DFT results

dinickel silicide [Pnma], He hopping between interstitial positions, at 1 bar He, parallel to [010] (fastest direction), dilute-solution model ignoring compound formation by r2SCAN+rVV10 + harmonic transition-state theory on rescaled r2SCAN geometries and vibrations (remark: not checked against measurements; an unconverged hop may be higher) -> base-10 logarithm of the permeability in atoms per meter per second at 100 °C -55.0, base-10 logarithm of the permeability in atoms per meter per second at 400 °C -23.3, base-10 logarithm of the permeability in atoms per meter per second at 800 °C -8.6
molybdenum mononitride [Pnma], O hopping between interstitial positions, O on the N site with that atom kicked out in the ground state, along the fastest diffusion direction, [010], at 1 bar O2, assuming a dilute solution and no compound formation by RPBE + harmonic transition-state theory on rescaled r2SCAN geometries and vibrations (remark: not checked against measurements; the defect's cell may have distorted, which slightly raises its energy; the lowest interstitial has a host atom off its site, which may take a high barrier to reach; in the undisturbed crystal it would dissolve less, bind to vacancies much more strongly and perhaps move faster; the small cell strains the saddle, raising its energy; one saddle of the network is mostly a move of host atoms, with an assumed prefactor; one hop wasn't confirmed by a DFT saddle, so a barrier may be higher; a lower path may have been missed; reaching this path from the most stable site may cost more) -> base-10 logarithm of the permeability in atoms per meter per second at 100 °C -32.5, base-10 logarithm of the permeability in atoms per meter per second at 400 °C -10.3, base-10 logarithm of the permeability in atoms per meter per second at 800 °C 0.1
purple gold [Fm-3m], P hopping between interstitial positions, P_Au at rest (Au ejected), p(PH3) = p(H2) = 1 bar, infinite dilution, compound formation suppressed by PBEsol + harmonic transition-state theory on rescaled r2SCAN geometries and vibrations (remark: not checked against measurements; the lowest interstitial has a host atom off its site, which may take a high barrier to reach; in the undisturbed crystal it would dissolve less, bind to vacancies more strongly and perhaps move faster; reaching this path from the most stable site may cost more) -> base-10 logarithm of the permeability in atoms per meter per second at 100 °C -9.6, base-10 logarithm of the permeability in atoms per meter per second at 400 °C 5.3, base-10 logarithm of the permeability in atoms per meter per second at 800 °C 12.3
hafnium diboride [P6/mmm], N hopping between interstitial positions, along the fastest axis, which lies in the (001) plane, N2 pressure of 1 bar, dilute-solution approximation, ignoring compound phases by PBEsol + harmonic transition-state theory on rescaled r2SCAN geometries and vibrations (remark: not checked against measurements; a lower path may have been missed) -> base-10 logarithm of the permeability in atoms per meter per second at 100 °C -46.3, base-10 logarithm of the permeability in atoms per meter per second at 400 °C -17.8, base-10 logarithm of the permeability in atoms per meter per second at 800 °C -4.5
niobium diboride [P6/mmm], F hopping between interstitial positions, fast-diffusion direction, which lies in the (001) plane, HF/H2 atmosphere at 1 bar per gas, dilute-limit model excluding compound formation by r2SCAN + harmonic transition-state theory (remark: not checked against measurements; the real crystal is probably full of vacancies, unlike this ideal one) -> base-10 logarithm of the permeability in atoms per meter per second at 100 °C -70.5, base-10 logarithm of the permeability in atoms per meter per second at 400 °C -31.4, base-10 logarithm of the permeability in atoms per meter per second at 800 °C -13.2
nickel monosilicide [Pnma], Br hopping between interstitial positions, in its stable configuration Br displaces Si and occupies its site, along [010], where diffusion is fastest, HBr and H2 partial pressures of 1 bar each, dilute limit assumed, compound formation neglected by PBEsol + harmonic transition-state theory on rescaled r2SCAN geometries and vibrations (remark: not checked against measurements; the small cell strains the interstitial, raising its energy; the small cell strains the saddle, raising its energy; one saddle of the network is mostly a move of host atoms, with an assumed prefactor; reaching this path from the most stable site may cost more) -> base-10 logarithm of the permeability in atoms per meter per second at 100 °C -87.9, base-10 logarithm of the permeability in atoms per meter per second at 400 °C -41.2, base-10 logarithm of the permeability in atoms per meter per second at 800 °C -19.5
rhodium monosilicide [Pnma], S hopping between interstitial positions, kick-out path with S replacing lattice Si, fastest axis [010], S2 pressure of 1 bar, dilute limit, compound formation neglected by PBEsol + harmonic transition-state theory on rescaled r2SCAN geometries and vibrations (remark: not checked against measurements) -> base-10 logarithm of the permeability in atoms per meter per second at 100 °C -37.6, base-10 logarithm of the permeability in atoms per meter per second at 400 °C -13.1, base-10 logarithm of the permeability in atoms per meter per second at 800 °C -1.6
V2N [P-31m], O migration by the interstitial mechanism, in the fastest direction, within the (001) plane, under 1 bar of O2, as if the solution stayed dilute and no compound formed by PBEsol + harmonic transition-state theory on rescaled r2SCAN geometries and vibrations (remark: not checked against measurements; one saddle of the network is mostly a move of host atoms, with an assumed prefactor; beyond the dilute limit, so only a formal value) -> base-10 logarithm of the permeability in atoms per meter per second at 100 °C 25.3, base-10 logarithm of the permeability in atoms per meter per second at 400 °C 21.7, base-10 logarithm of the permeability in atoms per meter per second at 800 °C 20.1
tungsten mononitride [Pm-3m], O hopping between interstitial positions, O_N at rest (N ejected), p(H2O) = p(H2) = 1 bar, infinite dilution, compound formation suppressed by PBEsol + harmonic transition-state theory on rescaled r2SCAN geometries and vibrations (remark: not checked against measurements; the lowest interstitial has a host atom off its site, which may take a high barrier to reach; in the undisturbed crystal it would dissolve less, bind to vacancies much more strongly and perhaps move faster; one hop wasn't confirmed by a DFT saddle, so a barrier may be higher; a lower path may have been missed; reaching this path from the most stable site may cost more) -> base-10 logarithm of the permeability in atoms per meter per second at 100 °C -61.7, base-10 logarithm of the permeability in atoms per meter per second at 400 °C -25.2, base-10 logarithm of the permeability in atoms per meter per second at 800 °C -8.1
ruthenium oxide [P42/mnm], P hopping between interstitial positions, fast-diffusion direction, which lies in the (001) plane, PH3/H2 atmosphere at 1 bar per gas, dilute-limit model excluding compound formation by r2SCAN+rVV10 + harmonic transition-state theory on rescaled r2SCAN geometries and vibrations (remark: not checked against measurements; run without spin, though r2SCAN would give the crystal moments; one saddle of the network is mostly a move of host atoms, with an assumed prefactor; a lower path may have been missed; beyond the dilute limit, so only a formal value) -> base-10 logarithm of the permeability in atoms per meter per second at 100 °C 2.1, base-10 logarithm of the permeability in atoms per meter per second at 400 °C 11.1, base-10 logarithm of the permeability in atoms per meter per second at 800 °C 15.4
molybdenum hemicarbide [Pbcn], Cl hopping between interstitial positions, along the [001] axis of most rapid transport, exposed to HCl and H2 at 1 bar each, treated as a dilute solid solution with no compound precipitation by PBEsol + harmonic transition-state theory on rescaled r2SCAN geometries and vibrations (remark: not checked against measurements; the lowest interstitial has a host atom off its site, which may take a high barrier to reach; in the undisturbed crystal it would dissolve less, bind to vacancies more strongly and perhaps move faster; the small cell strains the saddle, raising its energy; one saddle of the network is mostly a move of host atoms, with an assumed prefactor; reaching this path from the most stable site may cost more) -> base-10 logarithm of the permeability in atoms per meter per second at 100 °C -69.5, base-10 logarithm of the permeability in atoms per meter per second at 400 °C -31.2, base-10 logarithm of the permeability in atoms per meter per second at 800 °C -13.4
pentatitanium trisilicide [P63/mcm], Cl hopping between interstitial positions, along [001], where transport is fastest, 1 bar Cl2 atmosphere, treated as an ideal dilute solution without compound formation by r2SCAN+rVV10 + harmonic transition-state theory on rescaled r2SCAN geometries and vibrations (remark: not checked against measurements; one saddle of the network is mostly a move of host atoms, with an assumed prefactor; beyond the dilute limit, so only a formal value) -> base-10 logarithm of the permeability in atoms per meter per second at 100 °C 1.9, base-10 logarithm of the permeability in atoms per meter per second at 400 °C 8.5, base-10 logarithm of the permeability in atoms per meter per second at 800 °C 11.6
palladium [Fm-3m], He hopping between interstitial positions, at 1 bar He, assuming a dilute solution and no compound formation by r2SCAN+rVV10 + harmonic transition-state theory on rescaled r2SCAN geometries and vibrations (remark: not checked against measurements; run without spin, though r2SCAN would give the crystal moments; rough, as the barrier is comparable to kT) -> base-10 logarithm of the permeability in atoms per meter per second at 100 °C -36.0, base-10 logarithm of the permeability in atoms per meter per second at 400 °C -12.7, base-10 logarithm of the permeability in atoms per meter per second at 800 °C -1.9
VC [Fm-3m], O migration by the interstitial mechanism, at rest O takes a site of C and pushes that atom out, under 1 bar of O2, as if the solution stayed dilute and no compound formed by r2SCAN + harmonic transition-state theory (remark: not checked against measurements; run without spin, though r2SCAN would give the crystal moments; a lower path may have been missed) -> base-10 logarithm of the permeability in atoms per meter per second at 100 °C -38.7, base-10 logarithm of the permeability in atoms per meter per second at 400 °C -13.4, base-10 logarithm of the permeability in atoms per meter per second at 800 °C -1.5
wolfram [Pm-3n], Cl hopping between interstitial positions, Cl2 atmosphere at 1 bar, treated as a dilute solid solution with no compound precipitation by PBEsol + harmonic transition-state theory on rescaled r2SCAN geometries and vibrations (remark: not checked against measurements) -> base-10 logarithm of the permeability in atoms per meter per second at 100 °C -74.4, base-10 logarithm of the permeability in atoms per meter per second at 400 °C -33.3, base-10 logarithm of the permeability in atoms per meter per second at 800 °C -14.2
Ta4N5 [I4/m], C hopping between interstitial positions, carbon substitutes for and ejects a lattice nitrogen atom during migration, along [001], where diffusion is fastest, exposed to CH4 and H2 at 1 bar each, hypothetical dilute solid solution with no compound formed by RPBE + harmonic transition-state theory on rescaled r2SCAN geometries and vibrations (remark: not checked against measurements) -> base-10 logarithm of the permeability in atoms per meter per second at 100 °C -67.6, base-10 logarithm of the permeability in atoms per meter per second at 400 °C -25.1, base-10 logarithm of the permeability in atoms per meter per second at 800 °C -5.2
niobium(IV) carbide [Fm-3m], F hopping between interstitial positions, F_C at rest (C ejected), p(F2) = 1 bar, infinite dilution, compound formation suppressed by RPBE + harmonic transition-state theory on rescaled r2SCAN geometries and vibrations (remark: not checked against measurements; the defect's cell may have distorted, which slightly raises its energy; one saddle of the network is mostly a move of host atoms, with an assumed prefactor) -> base-10 logarithm of the permeability in atoms per meter per second at 100 °C -35.5, base-10 logarithm of the permeability in atoms per meter per second at 400 °C -11.8, base-10 logarithm of the permeability in atoms per meter per second at 800 °C -0.7
Ta5N6 [P63/mcm], H migration by the interstitial mechanism, no tunneling, in the fastest direction, along [001], under 1 bar of H2, as if the solution stayed dilute and no compound formed by RPBE + harmonic transition-state theory on rescaled r2SCAN geometries and vibrations (remark: not checked against measurements; the real crystal is probably full of vacancies, unlike this ideal one) -> base-10 logarithm of the permeability in atoms per meter per second at 100 °C -13.0, base-10 logarithm of the permeability in atoms per meter per second at 400 °C 1.4, base-10 logarithm of the permeability in atoms per meter per second at 800 °C 8.1
titanium disilicide [Fddd], P hopping between interstitial positions, between jumps P replaces a lattice Si and forces it out, transport along [100], where it is fastest, lattice parameters a, b, c in increasing order, exposed to P2 at 1 bar, extrapolated from the dilute regime ignoring compound formation by PBEsol + harmonic transition-state theory on rescaled r2SCAN geometries and vibrations (remark: not checked against measurements; the lowest interstitial has a host atom off its site, which may take a high barrier to reach; in the undisturbed crystal it would dissolve less, bind to vacancies more strongly and perhaps move faster; one saddle of the network is mostly a move of host atoms, with an assumed prefactor; an unconverged hop may be higher) -> base-10 logarithm of the permeability in atoms per meter per second at 100 °C -0.7
Mo3Al [Pm-3n], B hopping between interstitial positions, in 1 bar B2H6 + 1 bar H2, dilute limit assumed, compound phases excluded by RPBE + harmonic transition-state theory on rescaled r2SCAN geometries and vibrations (remark: not checked against measurements) -> base-10 logarithm of the permeability in atoms per meter per second at 100 °C -9.9, base-10 logarithm of the permeability in atoms per meter per second at 400 °C 6.9, base-10 logarithm of the permeability in atoms per meter per second at 800 °C 14.8
TiAlN2 [I41/amd], B migration by the interstitial mechanism, on the way B takes a site of N and pushes that atom out, in the fastest direction, within the (001) plane, under 1 bar each of B2H6 and H2, as if the solution stayed dilute and no compound formed by r2SCAN + harmonic transition-state theory (remark: not checked against measurements) -> base-10 logarithm of the permeability in atoms per meter per second at 100 °C -59.9, base-10 logarithm of the permeability in atoms per meter per second at 400 °C -21.2, base-10 logarithm of the permeability in atoms per meter per second at 800 °C -3.0
hafnium mononitride [Fm-3m], P hopping between interstitial positions, P_N at rest (N ejected), p(P2) = 1 bar, infinite dilution, compound formation suppressed by r2SCAN + harmonic transition-state theory (remark: not checked against measurements; the small cell strains the interstitial, raising its energy; the small cell strains the saddle, raising its energy) -> base-10 logarithm of the permeability in atoms per meter per second at 100 °C -96.8, base-10 logarithm of the permeability in atoms per meter per second at 400 °C -45.7, base-10 logarithm of the permeability in atoms per meter per second at 800 °C -21.9
Mo3Si [Pm-3n], Br migration by the interstitial mechanism, under 1 bar of Br2, as if the solution stayed dilute and no compound formed by RPBE + harmonic transition-state theory on rescaled r2SCAN geometries and vibrations (remark: not checked against measurements; the small cell strains the interstitial, raising its energy; the small cell strains the saddle, raising its energy) -> base-10 logarithm of the permeability in atoms per meter per second at 100 °C -116.9, base-10 logarithm of the permeability in atoms per meter per second at 400 °C -57.2, base-10 logarithm of the permeability in atoms per meter per second at 800 °C -29.5
Al [Fm-3m], Br migration by the interstitial mechanism, under 1 bar of Br2, as if the solution stayed dilute and no compound formed by r2SCAN + harmonic transition-state theory (remark: not checked against measurements; the small cell strains the interstitial, raising its energy; the small cell strains the saddle, raising its energy; the barrier differs much at the rougher settings that chose the path) -> base-10 logarithm of the permeability in atoms per meter per second at 100 °C -53.3, base-10 logarithm of the permeability in atoms per meter per second at 400 °C -21.5, base-10 logarithm of the permeability in atoms per meter per second at 800 °C -6.7
tantalum monocarbide [Fm-3m], S hopping between interstitial positions, S_C at rest (C ejected), p(H2S) = p(H2) = 1 bar, infinite dilution, compound formation suppressed by r2SCAN+rVV10 + harmonic transition-state theory on rescaled r2SCAN geometries and vibrations (remark: not checked against measurements; the small cell strains the interstitial, raising its energy; the small cell strains the saddle, raising its energy) -> base-10 logarithm of the permeability in atoms per meter per second at 100 °C -116.6, base-10 logarithm of the permeability in atoms per meter per second at 400 °C -55.9, base-10 logarithm of the permeability in atoms per meter per second at 800 °C -27.6
molybdenum monophosphide [P-6m2], N hopping between interstitial positions, along the fastest axis, which lies in the (001) plane, N2 pressure of 1 bar, dilute-solution approximation, ignoring compound phases by r2SCAN+rVV10 + harmonic transition-state theory on rescaled r2SCAN geometries and vibrations (remark: not checked against measurements) -> base-10 logarithm of the permeability in atoms per meter per second at 100 °C -45.4, base-10 logarithm of the permeability in atoms per meter per second at 400 °C -17.1, base-10 logarithm of the permeability in atoms per meter per second at 800 °C -4.0
Ti2AlN [P63/mmc], Cl hopping between interstitial positions, along the fastest axis, which lies in the (001) plane, Cl2 pressure of 1 bar, dilute-solution approximation, ignoring compound phases by r2SCAN + harmonic transition-state theory (remark: not checked against measurements; one saddle of the network is mostly a move of host atoms, with an assumed prefactor) -> base-10 logarithm of the permeability in atoms per meter per second at 100 °C -29.4, base-10 logarithm of the permeability in atoms per meter per second at 400 °C -8.6, base-10 logarithm of the permeability in atoms per meter per second at 800 °C 1.2
zirconium monocarbide [Fm-3m], O hopping between interstitial positions, O_C at rest (C ejected), p(H2O) = p(H2) = 1 bar, infinite dilution, compound formation suppressed by PBEsol + harmonic transition-state theory on rescaled r2SCAN geometries and vibrations (remark: not checked against measurements; reaching this path from the most stable site may cost more) -> base-10 logarithm of the permeability in atoms per meter per second at 100 °C -28.0, base-10 logarithm of the permeability in atoms per meter per second at 400 °C -6.3, base-10 logarithm of the permeability in atoms per meter per second at 800 °C 3.8
zirconium boride [P6/mmm], C hopping between interstitial positions, kick-out of B by C, fastest direction within the (001) plane, 1 bar each of CH4 and H2, dilute limit, no compound formation by r2SCAN + harmonic transition-state theory (remark: not checked against measurements) -> base-10 logarithm of the permeability in atoms per meter per second at 100 °C -63.4, base-10 logarithm of the permeability in atoms per meter per second at 400 °C -22.7, base-10 logarithm of the permeability in atoms per meter per second at 800 °C -3.5
zirconium mononitride [Fm-3m], B hopping between interstitial positions, B_N at rest (N ejected), p(B2H6) = p(H2) = 1 bar, infinite dilution, compound formation suppressed by r2SCAN + harmonic transition-state theory (remark: not checked against measurements) -> base-10 logarithm of the permeability in atoms per meter per second at 100 °C -54.9, base-10 logarithm of the permeability in atoms per meter per second at 400 °C -18.0, base-10 logarithm of the permeability in atoms per meter per second at 800 °C -0.8